DFT results

formula, case, theory, remark, result
SiH2Cl2* dissociation to SiH2Cl* + Cl* on the (110) face of Si-terminated Mo3Si carrying 3.7 PF3 per nm², 1.35 nm² of surface per periodic cell, optB88-vdW//rev-vdW-DF2, "the same calculation in rev-vdW-DF2 missed its lab check on clean surfaces' barriers; the layer rearranges into a higher form than its reference, and a lower one may exist", "transition-state energy relative to the separately adsorbed products 0.55 eV; TS energy vs. gas-phase reactant -0.37 eV; coverage-induced shift of the transition-state energy from its clean-surface value, both relative to the gas phase 0.73 eV"
decomposition of SiH2Cl2* to SiH2Cl* + Cl* over Ni/Si-terminated NiSi(111) in the presence of coadsorbed CO (8.6 nm⁻²), 1.16 nm² of surface per periodic cell, r2SCAN+rVV10//rev-vdW-DF2, "the same calculation in rev-vdW-DF2 missed its lab check on clean surfaces' barriers; the surface itself rearranges; the layer rearranges into a higher form than its reference, and a lower one may exist; the barrier may be too high, as the path starts above the reactants' lowest state", transition-state energy relative to the separately adsorbed products 3.20 eV
reaction Si3H8* → SiH3SiH2* + SiH3* on Ru/Si-terminated CsCl-type RuSi(110) precovered with 3.1 PF3 per nm², 0.97 nm² of surface per periodic cell, optB88-vdW//rev-vdW-DF2, "the same calculation in rev-vdW-DF2 missed its lab check on clean surfaces' barriers; an adsorbate has partly split; the saddle has no imaginary mode on a rigid slab; the barrier may be too low, as DFT didn't follow the whole path", transition-state energy relative to the separately adsorbed products 2.00 eV
surface reaction SiH2Cl2* → SiH2Cl* + Cl* over CoSi(100) (Co/Si termination) at an iPr-dad coverage of 0.6 per nm², "1.56 nm² cell, iPr-dad: 1,4-diisopropyl-1,4-diazabutadiene", rev-vdW-DF2, "this method missed its lab check on clean surfaces' barriers; the barrier may be far too high, as the path may not begin at the reactant's lowest pose", transition-state energy relative to the separately adsorbed products 0.73 eV; TS energy vs. gas-phase reactant -1.45 eV